DFT results

single-silanol-terminated (101) surface of α-cristobalite SiO2 with a hydroxyl density of 4.9 nm⁻², etch step (*CH2)(*O)2SiF + HF(g) + NH3(g) → (*CH2)(*O)SiF2 + *OH + NH3(g) (HF breaking the Si-O back bond, with NH3 as the proton's relay; CH2 in place of one of the site's O neighbours), simulation cell of 1.63 nm² / HSE06-D3(BJ)//r2SCAN+rVV10 with a ωB97M-V cluster correction (remark: not checked against measurements; a better way to the gas may need less) / desorption energy of the gas-phase product 0.58 eV
Si(001)-(2×1) with all other surface sites capped by H, reaction BH2* + H* → BH* + H2(g) (elimination from an adsorbed fragment; the group's H leaves with the other site's H) at the two atoms of one dimer (Ge-BH2 and Ge-H), A = 2.36 nm² per surface cell / RPBE//r2SCAN+rVV10 (remark: not checked against measurements; other bonds change too; the surface rearranged as it relaxed) / desorption energy of the gaseous product -0.01 eV
hydroxylated monoclinic HfO2(-111), with 2.3 terminal OH and 2.3 bridging OH per nm², reaction O-H* + Hf(NEt2)4 → O-Hf(NEt2)3* + HNEt2 (first ligand exchange), 1.31 nm² cell / r2SCAN+rVV10 (remark: not checked against measurements; includes a rearrangement after desorption) / desorption energy of the gaseous product -0.34 eV
Si(001) surface with a 2×1 surface unit cell and Cl termination, reaction SiH4(g) + Cl* → SiH3* + HCl(g) (exchange with a surface group; the two bonds swap partners) at a surface Si atom, A = 2.36 nm² per surface cell / r2SCAN+rVV10 (remark: not checked against measurements; includes a rearrangement after desorption; other bonds change too) / desorption energy of the gaseous product -0.10 eV
NH2/NH-terminated β-Si3N4(0001) (6.0 NH2/nm², 6.0 NH/nm²), etch step (*N)2SiF2 + HF(g) + iPrOH(g) → (*N)SiF3 + *NH + CH3(CH(CH3)(OH))(g) (HF breaking the Si-N back bond, with iPrOH as the proton's relay; once the site has reacted with 1 HF; the site also has a dative bond to *NH2), simulation cell of 1.50 nm² / HSE06-D3(BJ)//r2SCAN+rVV10 (remark: not checked against measurements; a better way to the gas may need less) / desorption energy of the gas-phase product 0.53 eV